[AMSET without the carriers' screening of phonons (r²SCAN's bands fitted to HSE06's, with spin-orbit coupling)] CuZn3InS5 (P1): ratio of POP to total scattering rate for electrons in the pristine crystal at T = 600 K = 96 %, AMSET n-type PF_best/PF_worst at 600 K and the optimal doping for the best axis = 1.2, maximum n-type power factor along the best axis at 600 K (AMSET) = 4.8 μW/(cm K²), electrical conductivity σ calculated with AMSET for 10¹⁹ cm⁻³ electron doping at 600 K = 104 S/cm, electron drift mobility μ computed using AMSET at a carrier density of 10¹⁹ cm⁻³ and 600 K = 65 cm2/V·s
[r²SCAN, with independent particles] MnFe2Co (F-43m): film extinction coefficient at 193 nm = 1.75, film n at 193 nm = 0.87, film thickness required to reach an optical density of 3 at 193 nm = 65 nm
[r²SCAN, for the best-conducting or the mean polarisation] Pr₂SbO₂ (I4/mmm): lowest plasmon energy (best-conducting or mean polarization) = 2.09 eV
[r2SCAN meta-GGA] Ba2FeO4 (P21/c), (001) surface: ionisation energy = 3.13 eV
[phonons alone in PBEsol, with the spins held in order, at 300 K] Fe2MnAl (I4/mmm) (remark: relaxed again into space group I4/mmm): electron MFP for e-ph scattering ℓe-ph(300 K) = 1.0 nm, resistivity due to electron-phonon scattering at 300 K = 193.00 μΩ·cm
[r2SCAN meta-GGA] NbMo₆ (R-3m): mean atomic volume = 15.9 Å^3/atom
[r2SCAN meta-GGA] Ruddlesden–Popper Sr3Ti2O7 (I4/mmm): lattice contribution to the thermal conductivity along a at 300 K (Boltzmann transport, r2SCAN functional) = 5.83 W m⁻¹ K⁻¹, lattice thermal cond. κ_latt ∥ b (T = 300 K, r2SCAN, Boltzmann eq.) = 5.83 W m⁻¹ K⁻¹, r2SCAN BTE lattice thermal conductivity along c at 300 K = 3.02 W m⁻¹ K⁻¹, phonon mean free path at 50% cumulative lattice thermal conductivity at 300 K (BTE, r2SCAN) = 3.1 nm, κL (avg., isotopically pure, 300 K, r2SCAN-BTE) = 4.91 W m⁻¹ K⁻¹, four-phonon contribution to the total scattering rate of heat-carrying phonons at 300 K (BTE, r2SCAN) = 13.9 %
[r2SCAN meta-GGA] orthorhombic Cu₂ZnSiS₄: optical dielectric constant calculated with r2SCAN = 6.69